Crystal	System	Theory	Remark	Result
Ge-for-Ru substitution in amorphous Ru₇₀Ta₃₀	unweighted average over sites	PBEsol on r2SCAN geometries	not checked against measurements; a learned potential made the glass; sites were chosen for an easy hop of the host's atom	solute–vacancy binding energy for an adjacent Ru vacancy (positive = attraction) 0.31 eV; ΔE‡ for the hop into a neighboring Ru vacancy 0.17 eV
Li-for-Ru substitution in amorphous Ru₇₀Ta₃₀	unweighted average over sites	RPBE on r2SCAN geometries	not checked against measurements; a learned potential made the glass; only 2 sites gave a value; sites were chosen for an easy hop of the host's atom	solute–vacancy binding energy for an adjacent Ru vacancy (positive = attraction) 0.05 eV; ΔE‡ for the hop into a neighboring Ru vacancy 0.09 eV
Re-for-Ru substitution in amorphous Ru₅₀Ti₅₀	unweighted average over sites	PBEsol on r2SCAN geometries	not checked against measurements; a learned potential made the glass; sites were chosen for an easy hop of the host's atom	solute–vacancy binding energy for an adjacent Ru vacancy (positive = attraction) -0.04 eV; ΔE‡ for the hop into a neighboring Ru vacancy 0.68 eV
Li-for-Ru substitution in amorphous Ru₃₇Ta₃₇N₂₆	unweighted average over sites	RPBE on r2SCAN geometries	not checked against measurements; a learned potential made the glass; only 1 site gave a value; sites were chosen for an easy hop of the host's atom	solute–vacancy binding energy for an adjacent Ru vacancy (positive = attraction) 0.32 eV